Q: What does r2SCAN give for an O vacancy (charge +1; the missing O was bonded to 4 Zn; nearest metals Zn at 1.9 Å, Zn at 1.9 Å, Zn at 2.7 Å, Zn at 2.7 Å and Zn at 3.4 Å) in amorphous indium gallium zinc oxide with an atomic ratio of In:Ga:Zn = 1:1:4 (remark: not checked against measurements; a learned potential made the glass; it may ionize in a larger cell; this form is never the stable one in HSE06)?
A: The standard deviation of the whole ESR pattern from In, Ga and H hyperfine splittings is 14.4 mT, the standard deviation of the whole ESR pattern from In, Ga and H hyperfine splittings (without the nucleus that adds most) is 10.3 mT and the participation ratio of the spin (as a share of a cell of about 160 atoms) is 0.059.

Q: What does DD-PBE0 give for one added water molecule (whole or as two hydroxyls) in amorphous Ga-Zn oxide (Ga:Zn = 1:5) (at a site beside a void where it rests at charge 0 as two hydroxyls, with O bonded to Zn at 1.95 Å, Zn at 1.96 Å, and O bonded to Zn at 2.02 Å, Ga at 2.05 Å, Zn at 2.06 Å, Fermi level at the conduction band minimum, against water vapour) (remark: a learned potential made the glass; not checked against measurements, and a related check on crystals missed; without dispersion; one site in one model)?
A: The formation energy (charge 0) is -1.36 eV.

Q: What does r²SCAN+rVV10 give for the etch step (*O)2SiF(OH) + HF(g) + NH3(g) → (*O)2SiF2 + H2O(g) + NH3(g) (HF replacing OH, with NH3 as the proton's relay) on (0001) face of alpha-quartz SiO2 bearing 9.7 geminal silanols per square nanometer (supercell cross-section 1.44 nm²)?
A: The length of the new Si-F bond in the product is 1.58 Å.

Task: estimate the PBEsol ΔSCF on r²SCAN+rVV10 geometries result for a C atom (bonded to 2 H, N and C; one of 4 alike) of intact adsorbed SiH2(NEt2)2 on clean α-Al2O3(0001) surface (θ = 0.73 nm⁻²) (remark: its lab check passed, but had no case like this; partly dissociated, with a bond stretched by over 18%).
Answer: core-level C 1s binding energy (from the vacuum level of the adsorbate-free surface, calibrated to one measured line) 290.57 eV

Task: estimate the r²SCAN-D4/SMD//B3LYP-D4 result for the aqueous reaction Sn(OH)3-OSi(OH)3 + F⁻ (Sn–O cleavage, Sn silicate cluster model) (extra explicit waters: 3, etchant: 1 M, path: new group binds to the metal first) (remark: this method missed its lab check; the metal has fewer neighbors than in many solids, so may react far more easily than its film; the metal may hold too few waters; ωB97M-V's barriers on metals are below measured ones; forms with a further bridge, which can be much lower, were left out).
Answer: Gibbs energy barrier at 25 °C (largest rise from the reactants or any minimum reached first) 33.1 kJ/mol and log10 of the Eyring rate per bond in s⁻¹ (25 °C, 1 mol/L of etchant) 7.0

Task: estimate the r2SCAN result for Cl on O's site in amorphous InGaZnO4 of low density (5.53 g/cm³) (remark: a learned potential made the glass; not checked against measurements; the sites that gave a value needn't be typical).
Answer: standard deviation over sites of the reaction energy of filling the O vacancy (from ½Cl2, charge 0 when empty and +1 when filled, Fermi level at the conduction band minimum) 0.40 eV and standard deviation over sites of the reaction energy of filling the O vacancy (from ½Cl2, charge +2 when empty and +1 when filled, Fermi level at the conduction band minimum) 0.64 eV

Q: What does transition-state theory on HSE06-D3(BJ)//r²SCAN+rVV10 give for (benzene)(1,3-cyclohexadiene)ruthenium adsorbed on amorphous TiO2 with 4.1 OH per nm² (1.46 nm² cell, gas at 10 Pa) (remark: not checked against measurements; one patch of a glass that a learned potential made)?
A: The log10 of the equilibrium fractional coverage by the intact molecule, ignoring reactions (250 °C) is -2.3.

Task: estimate the r2SCAN result for wurtzite Al0.75Sc0.25N with Zr on 6.25% of the cation sites and compensating vacancies on 2.08% of the cation sites ((0001) film at +2% biaxial strain, one quasi-random Al32Sc12Zr3N48 cell) (remark: the same calculation in r2SCAN+rVV10 missed its lab check).
Answer: optical permittivity perpendicular to c 5.06 and optical permittivity along c 5.38

Task: estimate the rev-vdW-DF2 result for atomic H adsorbed on Al-terminated RuAl(100) precovered with 1.9 tmm per nm² (1.07 nm² cell, tmm: trimethylenemethane) (remark: this method missed its lab check on clean surfaces).
Answer: formation energy (against H2(g)) -0.18 eV and change in adsorption energy from the clean surface (positive if weaker) 0.01 eV

Task: estimate the r2SCAN result for hexagonal SiC (P63mc, hexagonal) (polytype 4H, shear plane (11-20), shear direction [0001], other σij = 0) (remark: past the first instability in r2SCAN).
Answer: lowest phonon frequency (over a small supercell's wavevectors without the translations, negative if imaginary, at 35% shear strain) 2.45 THz

Q: What does r²SCAN+rVV10 give for iPrOH adsorbed on Si0.5Ge0.5(100)-(2×1), with one Cl on each dimer atom (associative (non-dissociative) adsorption at 0.82 nm⁻²) (remark: one random arrangement of the alloy)?
A: The deformation energy of the surface is 0.18 eV, the deformation energy of the adsorbate is 0.04 eV, the interaction energy of the deformed adsorbate and surface is -0.54 eV and the nonlocal dispersion term of the adsorption energy is -0.27 eV.

Q: What does PBE0-D3(BJ)//ωB97X-D3(BJ) give for electron attachment to an isolated SO(OH)2 molecule with dissociation into neutral SO(OH) and the OH⁻ anion (parent molecule: sulfurous acid) (remark: not checked against measurements)?
A: The thermochemical threshold energy at 0 K is 1.45 eV.

Q: What does LAK on r²SCAN geometries give for an O atom (bonded to 2 In and 1 Ga; to 3 In and 1 Ga without the defect; 1.72 Å from the defect) at interstitial H (charge +1; as a hydroxyl; nearest metals In at 2.4 Å, In at 2.8 Å, In at 2.8 Å, In at 2.9 Å and Ga at 3.0 Å) in amorphous In-Ga-Zn oxide (In:Ga:Zn = 4:1:1) (remark: such values missed their lab check; a learned potential made the glass)?
A: The quadrupole coupling C_Q of ¹⁷O is -3.05 MHz.

Task: estimate the DLPNO-CCSD(T)/CBS//B3LYP-D4 plus ωB97M-V/SMD solvation with no outer waters result for the binding of neutral C3H4O4 to [Sn(OH)4(H2O)2] in water yielding [Sn(C3H2O4)(OH)2(H2O)2] and 2 H2O (ligand, in any protonation state: malonate) (remark: not checked against measurements, and ωB97M-V/SMD's mean absolute error on binding constants is 8.1 log units).
Answer: log10 of the equilibrium constant at 25 °C 6.3

Q: What does PBE0-D3(BJ)//ωB97X-D3(BJ) give for the gas-phase ion-pair formation e⁻ + Rh(MeCp)(CO) → Rh(CO)⁺ + MeCp⁻ + e⁻ (remark: not checked against measurements; a ground state's spin is unsure)?
A: The thermochemical threshold energy at 0 K is 9.15 eV.

Task: estimate the r²SCAN+rVV10//rev-vdW-DF2 result for surface decomposition of NH2* to NH* + H* on the Si termination of TaSi2(10-12) (remark: not checked against measurements; the surface itself rearranges).
Answer: reaction energy (each species adsorbed separately) -0.23 eV

Task: estimate the r2SCAN result for cubic Al (Fm-3m, cubic) (compressive loading in the [110] direction, uniaxial stress state) (remark: past the first instability in r2SCAN).
Answer: transverse strain (along [001], at 25% compressive strain) 9.1 %

Task: estimate the r²SCAN molecular dynamics result for one impact of a neutral 4 eV Xe atom on uncovered Pt(111) substrate (projectile launched 45° from the normal, aimed to miss one top-layer platinum atom by 1.09 Å and another by 1.00 Å, 0 K substrate, depths taken from the highest host atom, negative above it) (remark: one trajectory, not a mean).
Answer: kinetic energy of the slab (at 400.6 fs) 0.77 eV and kinetic energy of the slab (at 442.6 fs) 0.60 eV

Task: estimate the scalar-relativistic LDA result for a neutral V atom interacting with a neutral Ni atom in vacuum (lowest state found, E(AB) − E(A) − E(B)) (remark: not checked against measurements).
Answer: interaction energy (0.5 Å apart) 1093.2 eV, interaction energy (0.6 Å apart) 555.4 eV, interaction energy (0.7 Å apart) 301.3 eV, interaction energy (0.8 Å apart) 172.7 eV, interaction energy (0.9 Å apart) 100.8 eV and interaction energy (1 Å apart) 57.91 eV

Task: estimate the r2SCAN result for Heusler SnNi2Sc (Fm-3m, cubic) (at the r2SCAN equilibrium geometry).
Answer: mean Fermi velocity 4.19 ×10⁵ m/s

Q: What does r2SCAN give for wurtzite GaN with Er on 33.3% of the cation sites (stress-free, one quasi-random Ga32Er16N48 cell, single domain) (remark: not checked against measurements)?
A: The piezoelectric constant e33 is 1.72 C/m², the piezoelectric constant e31 is -0.59 C/m², the piezoelectric constant e15 is -0.30 C/m² and the piezoelectric constant e31,f of a clamped film is -1.50 C/m².

Q: What does PBE0-D3(BJ)//ωB97X-D3(BJ) give for the gas-phase dissociative electron attachment e⁻ + HfCl2(OMe)2 → HfCl2(OMe)⁻ + OCH3 (remark: not checked against measurements)?
A: The thermochemical threshold energy at 0 K is 4.22 eV.

Task: estimate the r²SCAN+rVV10//rev-vdW-DF2 result for surface decomposition of C2H5* to CH3CH* + H* on the Si termination of Mo3Si(110) (remark: not checked against measurements).
Answer: reaction energy (each species adsorbed separately) 0.67 eV

Task: estimate the RPBE//rev-vdW-DF2 result for *CH3NHCHCH2 → *CH3NHCCH2 + *H over Rh(111).
Answer: activation barrier from the adsorbed reactant 0.73 eV and energy of the transition state relative to the gas-phase reactant 0.02 eV

Q: What does PBE0-D3(BJ)/SMD//B3LYP-D4 give for the aqueous cleavage of the B-O bond of B(OH)2-OB(OH)2 (a cluster model of B2O3) by F⁻ (3 further explicit waters, etchant at 1 mol/L, associative path) (remark: this method missed its lab check)?
A: The Gibbs energy barrier at 25 °C (largest rise from the reactants or any minimum reached first) is 69.2 kJ/mol and the log10 of the Eyring rate per bond in s⁻¹ (25 °C, 1 mol/L of etchant) is 0.7.

Task: estimate the RPBE//rev-vdW-DF2 result for the step in which adsorbed CCHCHCHCCHC and adsorbed O react to give adsorbed CCHCCHCHCC and adsorbed OH on Ru(10-11) (remark: not checked against measurements).
Answer: reaction energy (each species adsorbed separately) 0.76 eV

Q: What does HISS give for the Ga_N defect in wurtzite GaN (P63mc, hexagonal) (total magnetization (μB): 1 for q = +3, 2 for q = +2, metastable minimum for q = +2) (remark: one charge is never the lowest (negative U); such values missed their lab check)?
A: The relaxation energy (charge +3, from the geometry of charge +2) is 0.98 eV and the relaxation energy (charge +2, from the geometry of charge +3) is 1.58 eV.

Q: What does optB88-vdW//rev-vdW-DF2 give for the dissociation of adsorbed TiF3 into adsorbed TiF2 and F on the N/Ti-terminated TiN(100) surface (remark: the same calculation in rev-vdW-DF2 missed its lab check)?
A: The activation barrier from the adsorbed reactant is 1.34 eV.

Q: What does B3LYP-D4/C-PCM give for the third transition state in the aqueous cleavage of the Si-Si bond of SiH2(SiH3)-SiH3 (a cluster model of silicon) by OH⁻ with N(CH3)4⁺ (3 further explicit waters, etchant at 1 mol/L, its parts already together, associative path; at this point: H transfer)?
A: The Si-Si distance (bond to the leaving group) is 4.073 Å and the magnitude of the imaginary frequency is 812 cm-1.

Task: estimate the r2SCAN result for the Sn_S defect in zinc-blende CdS (F-43m, cubic).
Answer: Bader charge of the Sn atom (defect charge +4) 1.00 e, Bader charge of the Sn atom (defect charge 0) -0.12 e and Bader charge of the Sn atom (defect charge -1) -0.23 e

Task: estimate the LAK on r²SCAN geometries result for an O atom (bonded to 3 In and 1 Ga; 3.86 Å from the defect) at interstitial H (charge -1; as H on metal; nearest metals In at 1.8 Å, In at 2.2 Å, Zn at 2.4 Å, In at 2.5 Å and In at 3.1 Å) in amorphous indium gallium zinc oxide with an atomic ratio of In:Ga:Zn = 4:2:3 (remark: such values missed their lab check; a learned potential made the glass; usually not the lowest form at this charge).
Answer: quadrupole coupling C_Q of ¹⁷O 1.45 MHz

Q: What does r²SCAN+rVV10//rev-vdW-DF2 give for the reaction SiH2CH3* → CH3* + SiH2* on Si-terminated MnP-type RhSi(011) (axes b < a < c) (remark: not checked against measurements)?
A: The reaction energy (each species adsorbed separately) is -0.10 eV.